Computed values

| Crystal | System | Method | Remark | Density of states within about 0.4 eV of the Fermi energy [states/eV per atom] |
|---|---|---|---|---|
| fcc Ag | Nb_Ag, substituted fraction x = 1/27 | HSEsol | doubtful | 0.366 |